Calculated properties

[HSE06 hybrid DFT] SrIn2As2 in P63/mmc: complexity factor of the electrons in HSE06 = 1, electron mass in HSE06, in the lightest direction = 0.02 mₑ, electron mass in HSE06, in the heaviest direction = 0.07 mₑ, least vertical distance from the electrons' band to the next, near its edge, in HSE06 = 1.03 eV, assured complexity factor of the electrons in HSE06 = 1, assured density-of-states mass of the electrons in HSE06 = 0.04 mₑ
[HSE06 hybrid DFT] trigonal ZnHfN₂ in P3m1, #156: complexity factor of the electrons in HSE06 = 9.6, electron mass in HSE06, in the lightest direction = 0.66 mₑ, electron mass in HSE06, in the heaviest direction = 2.41 mₑ, least vertical distance from the electrons' band to the next, near its edge, in HSE06 = 1.78 eV, assured complexity factor of the electrons in HSE06 = 8.6, assured density-of-states mass of the electrons in HSE06 = 3.47 mₑ